DFT results

At the PBEsol level, Cd3Hg2S4Te in Imm2 (remark: without LO-TO splitting) shows a maximum zone-center phonon frequency (no LO-TO splitting) of 268 1/cm. According to PBEsol, GaNb4Sb2 in I4/mcm (remark: without LO-TO splitting) has a maximum zone-center phonon frequency (no LO-TO splitting) of 331 1/cm. According to PBEsol, Mn2Fe in C2/m (remark: without LO-TO splitting) has a maximum zone-center phonon frequency (no LO-TO splitting) of 328 1/cm. According to PET-OMat-S (machine-learned potential), Br2CaHg in R-3m (remark: without LO-TO splitting) has a maximum zone-center phonon frequency (no LO-TO splitting) of 226 1/cm. At the PBEsol level, Au3SnSb2 in I4/mmm (remark: without LO-TO splitting) shows a maximum zone-center phonon frequency (no LO-TO splitting) of 144 1/cm. At the MACE-MPA-0 (machine-learned potential) level, Mg2Sc6O in Fm-3m (remark: without LO-TO splitting) shows a maximum zone-center phonon frequency (no LO-TO splitting) of 331 1/cm. At the PET-OMAD-S (machine-learned potential) level, AuC2Hf4Zn in P-6m2 (remark: without LO-TO splitting) shows a maximum zone-center phonon frequency (no LO-TO splitting) of 587 1/cm. At the PET-OMat-S+D3(BJ) (machine-learned potential) level, S5SeSn2Zr in Cm (remark: without LO-TO splitting) shows a maximum zone-center phonon frequency (no LO-TO splitting) of 329 1/cm. At the PBEsol level, Ag2Cu4Ni in R3m (remark: without LO-TO splitting) shows a maximum zone-center phonon frequency (no LO-TO splitting) of 270 1/cm. At the PBEsol level, Au3Ag5 in I-4m2 (remark: without LO-TO splitting) shows a maximum zone-center phonon frequency (no LO-TO splitting) of 171 1/cm. At the PET-OMat-S+D3(BJ) (machine-learned potential) level, HfS3Se3Zr2 in Cm (remark: without LO-TO splitting) shows a maximum zone-center phonon frequency (no LO-TO splitting) of 313 1/cm. At the PET-OMAD-S (machine-learned potential) level, IrCu3Al6 in P3m1 (remark: without LO-TO splitting) shows a maximum zone-center phonon frequency (no LO-TO splitting) of 376 1/cm. According to r2SCAN, AuSn5P4 in I4/mmm (remark: without LO-TO splitting) has a maximum zone-center phonon frequency (no LO-TO splitting) of 255 1/cm. At the PET-OMat-S (machine-learned potential) level, MoNb2TaW2 in Cmmm (remark: without LO-TO splitting) shows a maximum zone-center phonon frequency (no LO-TO splitting) of 225 1/cm. At the PBEsol level, CoHfPt2 in I4/mmm (remark: without LO-TO splitting) shows a maximum zone-center phonon frequency (no LO-TO splitting) of 201 1/cm. According to PBEsol, Ga2MgNi2Y in P-3m1 (remark: without LO-TO splitting) has a maximum zone-center phonon frequency (no LO-TO splitting) of 291 1/cm. At the SevenNet-l3i5 (machine-learned potential) level, Ca2Fe2Ge2N in C2/m (remark: without LO-TO splitting) shows a maximum zone-center phonon frequency (no LO-TO splitting) of 598 1/cm. According to PET-OMat-S (machine-learned potential), C5Ta2Ti3 in Immm (remark: without LO-TO splitting) has a maximum zone-center phonon frequency (no LO-TO splitting) of 661 1/cm. At the PBEsol level, ScInSe2 in R3m (remark: without LO-TO splitting) shows a maximum zone-center phonon frequency (no LO-TO splitting) of 273 1/cm. At the PET-OMat-S (machine-learned potential) level, HgInPSe in R3m (remark: without LO-TO splitting) shows a maximum zone-center phonon frequency (no LO-TO splitting) of 285 1/cm. At the PBEsol level, CdHg2S3 in Cmc2_1 (remark: without LO-TO splitting) shows a maximum zone-center phonon frequency (no LO-TO splitting) of 291 1/cm. According to PBEsol, AuCu2Zn in I4/mmm (remark: without LO-TO splitting) has a maximum zone-center phonon frequency (no LO-TO splitting) of 208 1/cm. According to Stillinger-Weber (force field), SSe2TeZn4 in R3m (remark: without LO-TO splitting) has a maximum zone-center phonon frequency (no LO-TO splitting) of 424 1/cm. According to PBEsol, AgCl6Fr2Sc in Fm-3m (remark: without LO-TO splitting) has a maximum zone-center phonon frequency (no LO-TO splitting) of 289 1/cm.